Simulation summary

Q: What does r2SCAN+rVV10 give for a perovskite CaTiO3 supercell of 8 formula units with 2 Ca replaced by Nd and another 1 Ca removed (zero-stress geometry, most favorable configuration found, SG Pmm2) (remark: not checked against measurements)?
A: The effective coordination number of Nd is 10.0, the largest displacement of Nd from its ideal site is 0.26 Å, the mean bond length of Ti is 1.939 Å, the shortest bond of Ti is 1.832 Å, the effective coordination number of Ti is 5.6 and the largest displacement of Ti from its ideal site is 0.18 Å.